Simulation summary

Task: estimate the DFT (r2SCAN) result for La2InN3 (lanthanum indium nitride) [C2/c, #15].
Answer: C46 -9.5 GPa

Task: estimate the r2SCAN+rVV10 result for Cd3(C4O4)2(OH)2 [C2/m].
Answer: C11 55.0 GPa, C12 38.2 GPa, C13 53.1 GPa, C22 138 GPa, C23 44.5 GPa and C33 85.4 GPa

Q: What does r2SCAN+rVV10 give for Al2Ag2TeSe3 [C2, #5]?
A: The C11 is 75.1 GPa, the C12 is 48.2 GPa, the C13 is 45.2 GPa, the C22 is 72.5 GPa, the C23 is 51.3 GPa and the C33 is 82.1 GPa.

Q: What does DFT (r2SCAN) give for Cs2B6H6 [Fm-3m]?
A: The C11 is 19.7 GPa, the C12 is 10.9 GPa and the C44 is 5.6 GPa.

Q: What does r2SCAN+U give for V4O7 (vanadium oxide) [P-1, #2]?
A: The C24 is -10.5 GPa, the C25 is -14.2 GPa, the C26 is -4.3 GPa, the C34 is 12.7 GPa, the C35 is 10.7 GPa and the C36 is 5.3 GPa.

Q: What does r2SCAN+U give for Sr2Cr3O8 (strontium chromium oxide) [P-1, #2]?
A: The C24 is -9.4 GPa, the C25 is -21.9 GPa, the C26 is 6.4 GPa, the C34 is -9.1 GPa, the C35 is -11.0 GPa and the C36 is -6.8 GPa.

Task: estimate the DFT (r2SCAN) result for AcAgO2 [P63/mmc].
Answer: C11 138 GPa, C12 60.0 GPa, C13 63.7 GPa, C33 166 GPa and C44 6.7 GPa

Task: estimate the DFT (r2SCAN) result for MgZr3C (magnesium zirconium carbide) [Cmcm, #63].
Answer: C11 228 GPa, C12 63.8 GPa, C13 55.2 GPa, C22 131 GPa, C23 61.8 GPa and C33 201 GPa